1. O-covered Cu(110) at a coverage of 16.7 O atoms/nm², starting from the clean surface, cell area 0.72 nm²: r2SCAN+rVV10 (remark: a rebuilt layer, which a real surface needn't reach; from a provisional projection; r2SCAN+rVV10's magnetism here may be an artefact) mean ICOHP per O–Cu bond for added O coordinated to 4 Cu and lying more than 0.6 Å below at least one of them -2.27 eV, average O-Cu bond order (ICOBI) for added O bonded to 4 Cu (at least one of them more than 0.6 Å above the O) 0.27